Simulation summary

Q: What does scalar-relativistic PBE0 give for the Sn + Lu system (two neutral atoms in free space) (lowest state found, referenced to the free atoms) (remark: not checked against measurements)?
A: The pair interaction energy at an interatomic distance of 0.9 Å is 421.2 eV, the pair interaction energy at an interatomic distance of 1 Å is 266.4 eV, the pair interaction energy at an interatomic distance of 1.1 Å is 173.8 eV, the pair interaction energy at an interatomic distance of 1.2 Å is 115.2 eV, the pair interaction energy at an interatomic distance of 1.3 Å is 76.81 eV and the pair interaction energy at an interatomic distance of 1.4 Å is 51.16 eV.

Task: estimate the ωB97M-V//ωB97X-D3(BJ) result for the gas-phase dissociation GeH2I2 → GeH2I + I (remark: not checked against measurements).
Answer: bond dissociation energy at 0 K 2.61 eV

Q: What does PW6B95-D3(BJ)//ωB97X-D3(BJ) give for the gas-phase reaction Ru(EtCp)(dmpd) + Si(OH)4 → Ru(OSi(OH)3)(EtCp) + Hdmpd (second reactant: a molecular model of a silanol, in a model with no Si-H; surface modeled: silica; Hdmpd: 2,4-dimethyl-1,3-pentadiene, dmpd: 2,4-dimethylpentadienyl) (remark: not checked against measurements; the saddle lies below the separated products; part of the path wasn't followed, so the barrier may be higher)?
A: The 298 K activation enthalpy for the singlet channel measured from the separated-reactant asymptote is 65.4 kJ/mol.

Q: What does r²SCAN-D4/SMD//B3LYP-D4 give for HF-mediated Si–O bond cleavage of Si(OH)3-OH in water (associative pathway, 2 additional explicit waters, etchant concentration 1 mol/L) (remark: this method missed its lab check; the change with temperature is unreliable)?
A: The log10(k_Eyring/s⁻¹) per bond at 80 °C with 1 mol/L etchant is 3.0.

Task: estimate the r²SCAN-D4//ωB97X-D3(BJ) result for the formation of the WFCl2⁺/Cl⁻ ion pair in electron collisions with free WFCl3 molecules (remark: not checked against measurements; a ground state's spin is unsure).
Answer: thermodynamic threshold energy at 0 K 8.52 eV

Task: estimate the r²SCAN+rVV10 result for a polar o-phase (Pca21) HfO2 (100) film with 8 layers of metal ions and vacuum on both sides (polar c axis, optimized in-plane lattice constants, as-cut surface areas used, unpassivated) (remark: the same calculation in HSE06 missed its lab check; the k-mesh can miss a band edge).
Answer: E_vac − E_VBM(bulk) averaged over both surfaces 8.26 eV

Q: What does r²SCAN+rVV10 give for Hf0.5Zr0.5O2:Y (Pca2₁, 6.25% cation-site substitution, 1.56% of O sites vacant for charge balance) ((111) film, -2% biaxial strain, one Hf15Zr15Y2O63 SQS)?
A: The effective CN of Y is 6.4, the mean bond distance of Y to its bonded neighbours is 2.241 Å, the effective CN of Hf is 6.7, the mean bond distance of Hf to its bonded neighbours is 2.117 Å, the effective CN of Zr is 6.6 and the mean bond distance of Zr to its bonded neighbours is 2.129 Å.

Task: estimate the PBEsol result for chemical (antisite) disorder in ReAl6 in #63 (LRO parameter 0.75, ordered = 1, random = 0) (remark: the perfect host distorts too).
Answer: density ρ 5.12 g cm⁻³ and volumetric strain with respect to the ideal crystal with an equal number of sites (error bar of at least 0.5 percentage points) 0.5 %

Task: estimate the ωB97M-V/SMD//B3LYP-D4 result for the wet-etch step in which H3PO4 in water breaks the Ge-O bond of the GeO2 cluster model GeF3-OGe(OH)3 (associative pathway, 3 additional explicit waters, etchant concentration 1 mol/L) (remark: this method missed its lab check).
Answer: maximum Gibbs energy rise from the reactants or any minimum to a later transition state at 25 °C 48.5 kJ/mol and log10(k_Eyring/s⁻¹) per bond at 25 °C with 1 mol/L etchant 4.3

Task: estimate the HSE06 result for a Si vacancy with added 2 H near the interface of Si3N4 on Si(001) (distance from interface 1 into the Si: 3.8 Å) (remark: one site in one model; shallow levels aren't counted).
Answer: thermodynamically stable charge state with the Fermi level at the Si valence band maximum 2 e and stable charge state at the Si CBM -1 e

Q: What does transition-state theory on r²SCAN+rVV10 give for the reaction Hf(NMe2)4 → C8H23HfN4* + H* (by C-H scission; Hf(NMe2)4 = tetrakis(dimethylamido)hafnium) at a full inhibitor layer of butanethiol (bound by BuSH → C4H9S* + ½ H2; 6.1 per nm²), less one molecule per cell, on bare (111) face of copper (1.48 nm² supercell, gas pressure 10 Pa) (remark: not checked against measurements; a higher saddle may lie on the way; a product has no bond to the surface, and might desorb; with estimated vibrations)?
A: The lg(r_net / s⁻¹) per site, competing pathways excluded, T = 150 °C is -34.9, the lg(r_net / s⁻¹) per site, competing pathways excluded, T = 250 °C is -29.2 and the lg(r_net / s⁻¹) per site, competing pathways excluded, T = 350 °C is -25.4.

Task: estimate the PBEsol on HSE06 geometries result for a defect pair of Mg at the Si position and O at the N position in β-Si3N4 in #176 (charge +1, spin 1, on the N site with 3 Si at a mean 1.74 Å, about C1 symmetry, nucleus: Si with 4 N at 1.72 to 1.74 Å, 4.11 Å from the atom with the most spin, mean of 2 alike) (remark: the isotropic part lacks core polarization).
Answer: isotropic hyperfine interaction with the ²⁹Si nucleus 8.74 MHz and anisotropic ²⁹Si hyperfine constant b (A∥ = a + 2b) 0.03 MHz